Simulation summary

Compound  Symmetry  Theory  Energy of formation [eV/atom]
CsLaSeS  R3m  r2SCAN+rVV10  -2.14
GeNb3Te6  Pnma  r2SCAN+rVV10  -0.55
Y2AgGa2  C2/m  r2SCAN meta-GGA  -0.62
Ag6Si2O7  C2/m  r2SCAN meta-GGA  -1.28